Computed values

SevenNet-l3i5 (machine-learned potential) predicts that the (11-20) face of CuKTe in P-6m2, hexagonal (15.4 Å thick) has a surface energy of 0.33 J/m².

r²SCAN predicts that a neutral vacancy on the Al sublattice (V_Al) in L21 AlFe2Ti (32-site supercell, all Δμ = 0 relative to the elemental phases) (remark: doubtful: it includes the strain energy of another functional's geometry) has a formation energy of 3.58 eV.

HSE06 gives the (100) face of TlSe-type GaInTe2 (8.3 Å thick) (remark: doubtful: it includes the strain energy of another functional's geometry) a surface energy of 0.12 J/m².

rVV10 predicts that Cr2MnO8 in P-3, trigonal has a shear modulus (Hill average) of 24.37 GPa, a Young's modulus (Hill average) of 57.32 GPa, an elastic constant C11 of 81.25 GPa, an elastic constant C12 of -7.59 GPa, an elastic constant C13 of 21.95 GPa and an elastic constant C33 of 35.12 GPa.

SevenNet-l3i5 (machine-learned potential) predicts that HfMgO3 in R-3, rhombohedral has an elastic constant C44 of 62.11 GPa, a Poisson's ratio (Hill average) of 0.293, a longitudinal speed of sound in a polycrystal of 5.747 km/s, a transverse speed of sound in a polycrystal of 3.108 km/s and an elastic Debye temperature of 454.6 K.

HSE06 gives a neutral vacancy on the Sc sublattice (V_Sc) (site 1 of 2) in SnSc4C2Sb in P-6m2, hexagonal (32-site supercell, all Δμ = 0 relative to the elemental phases) (remark: doubtful: it includes the strain energy of another functional's geometry) a formation energy of 5.01 eV.

r²SCAN predicts that the (10-10) face of beta-NaN3 (6.3 Å thick) has an ionization potential of 5.31 eV.

PBEsol gives the (010) face of Bi3PtBa in Pmn21, orthorhombic (6.5 Å thick) a surface energy of 0.36 J/m².

PBEsol predicts that an Ag dopant on a Ni site (Ag_Ni) (site 1 of 2) in Ni2Pd2TiHf2Sb4 in P1, triclinic (1/6 substitution) has a substitution energy of 1.47 eV.

PET-OMat-S (machine-learned potential) gives a Zr dopant on a vanadium site (Zr_V) in VCsN2 in Fd-3m, cubic (1/8 substitution) a substitution energy of 0.14 eV.

HSE06 gives the (101) face of TaCaGe in P4/nmm, tetragonal (7.2 Å thick) a computed band gap of 0.00 eV.

r²SCAN gives a neutral vacancy on the N sublattice (v_N) (site 5 of 5) in V2Zr5C2N5 in P1, triclinic (supercell of 28 atoms) (remark: doubtful: the cells may differ in a second way, such as a distortion that only some of them made, so their differences needn't come from the stated change) a density of states within about 0.4 eV of the Fermi level of 0.367 states/eV per atom.

r²SCAN gives a neutral vacancy on the Mg sublattice (V_Mg) in AlZr2Mg in I4/mmm, tetragonal (supercell of 32 atoms) a mean outward shift of the defect site's first shell of neighbours of -0.038 Å and a largest shift of a host atom of 0.091 Å.

PBEsol predicts that InAlPSb in R3m has a volume of 26.9 Å³ per atom.

HSE06 gives ZnAgCuSr2 in Cm, monoclinic a transverse speed of sound in a polycrystal of 1.690 km/s and an elastic Debye temperature of 187.1 K.

PBEsol+DMFT predicts that SnZn2Co2Si in Amm2, orthorhombic has a largest lasting moment of a d shell in the paramagnet of 0.127 μB, a largest instantaneous moment of a d shell of 1.316 μB and a mass enhancement of the quasiparticles of 1.277.

HSEsol+SOC gives the (11-20) face of NiSrH6 in R-3m, rhombohedral (9.3 Å thick) an ionization potential of 6.23 eV.

PBEsol gives the (100) face of NiZnYGe2 in I-4m2, tetragonal (8.0 Å thick) a surface energy of 1.45 J/m².

PBEsol gives a neutral native Rh interstitial (Rh_i) in Pd3RhCa2Ge4 in P-4m2, tetragonal (supercell of 40 atoms) a density of states within about 0.4 eV of the Fermi level of 0.447 states/eV per atom.

r²SCAN+D3(BJ) gives the (0001) face of RbFr2Sb in P63/mmc, hexagonal (12.0 Å thick) a computed band gap of 0.34 eV.

r²SCAN predicts that BiNbTi6 in Amm2, orthorhombic has a computed band gap of 0.00 eV.

mBEEF predicts that a neutral O vacancy (next to 2 Cd and 2 Zn) in MgCdZnO3 in P-4m2 (48-atom cell, from the pure elements) (remark: doubtful: it includes the strain energy of another functional's geometry) has a formation energy of 3.16 eV.

PBEsol gives the (110) face of RuTa2 in P4/mmm, tetragonal (6.7 Å thick) a work function of 4.61 eV.

PBEsol gives the (10-10) face of InPdPtLa in P63mc, hexagonal (8.0 Å thick) a work function of 3.53 eV.

r²SCANh predicts that an Os dopant on a Fe site (Os_Fe) (site 1 of 3) in Fe4OF7 in Imm2, orthorhombic (1/12 substitution) has a computed widest gap near the Fermi level of 0.293 eV, a computed gap between filled and empty levels of 0.248 eV, a net spin moment of the cell of 3 μB and a largest spin moment on one atom of 3.793 μB.

HSE06+D3(BJ) gives a sheet of NbTe2 in P-6m2 (1 layer) a density of states within about 0.2 eV of the Fermi level of 0.801 states/eV per atom.

HSE06 gives SrHOBr in P63mc a computed widest gap near the Fermi level of 5.779 eV and a computed gap between filled and empty levels of 5.779 eV.

LDA predicts that the (001) face of In2PSb in P21/m, monoclinic (10.8 Å thick) has a density of states within about 0.2 eV of the Fermi level of 0.405 states/eV per atom.

r²SCAN predicts that a neutral vacancy on the Zr sublattice (V_Zr) in AgIrZrSc in F-43m, cubic (supercell of 32 atoms) has a density of states within about 0.4 eV of the Fermi level of 0.691 states/eV per atom.

rVV10 predicts that an atomically thin sheet of MnSbTe in P3m1, trigonal (3 layers thick) (remark: doubtful) has a work function of 4.89 eV.

PET-OMat-S+D3(BJ) (machine-learned potential) gives W3Se5Te in Cm a volume of 20.9 Å³ per atom.

r²SCAN gives FeW2Ta3 in P4/mmm, tetragonal a density of states within about 0.4 eV of the Fermi level of 0.655 states/eV per atom, a spin polarisation near the Fermi level of 19.37 % and a largest spin moment on one atom of 1.705 μB.